Simulation summary

According to r2SCAN, an O atom (bonded to 1 In and 2 Ga; 3.79 Å from the defect) at an O vacancy holding two H (charge +2; as one H on metal and a hydroxyl; the missing O was bonded to 1 Ga and 2 Zn; nearest metals Ga at 2.1 Å, Zn at 2.2 Å, Zn at 2.5 Å, Zn at 3.3 Å and Ga at 3.9 Å) in InGaZnO4 (amorphous, low density, 5.53 g/cm³) (remark: such values missed their lab check; a learned potential made the glass) has a quadrupole coupling C_Q of ¹⁷O of 6.25 MHz and a field-gradient asymmetry η of 0.32.